Computed values

compound; symmetry; method; result
VFeGe; P-62m; PET-OMat-S (machine-learned potential); second-order elastic constant C44 109.9 GPa
LaZn; Pm-3m, No. 221; LDA; "second-order elastic constant C44 37.15 GPa; VRH Poisson's ratio 0.291; aggregate compressional wave velocity V_P 3.682 km/s; isotropic aggregate V_S 1.998 km/s; θ_D from the mean sound velocity 227.7 K"
CuTaZr; I4mm, No. 107; MACE-MPA-0 (machine-learned potential); "second-order elastic constant C44 50.04 GPa; VRH Poisson's ratio 0.384; aggregate compressional wave velocity V_P 3.921 km/s; isotropic aggregate V_S 1.702 km/s; θ_D from the mean sound velocity 219.9 K"
AsBiMn2Na2; P4mm, No. 99; MACE-MPA-0 (machine-learned potential); second-order elastic constant C44 15.16 GPa
NbW3; P4/mmm, No. 123; SevenNet-0 (machine-learned potential); "second-order elastic constant C44 47.87 GPa; VRH Poisson's ratio 0.421; aggregate compressional wave velocity V_P 4.688 km/s; isotropic aggregate V_S 1.728 km/s; θ_D from the mean sound velocity 229.1 K"
YSc2In2N5; R3m; PET-OMat-S (machine-learned potential); "second-order elastic constant C44 77.14 GPa; VRH Poisson's ratio 0.265; aggregate compressional wave velocity V_P 6.895 km/s; isotropic aggregate V_S 3.901 km/s; θ_D from the mean sound velocity 552.9 K"
Al3As2P; I-4m2, No. 119; PET-OMAD-S (machine-learned potential); "second-order elastic constant C44 48.95 GPa; VRH Poisson's ratio 0.279; hardness (Vickers, empirical estimate) 5.634 GPa; aggregate compressional wave velocity V_P 6.087 km/s; isotropic aggregate V_S 3.369 km/s; θ_D from the mean sound velocity 398.6 K"
Ba2O6PbZr; P4/mmm, No. 123; MACE-MPA-0+D3(BJ) (machine-learned potential); "second-order elastic constant C44 61.93 GPa; VRH Poisson's ratio 0.272; aggregate compressional wave velocity V_P 5.637 km/s; isotropic aggregate V_S 3.154 km/s; θ_D from the mean sound velocity 418.1 K"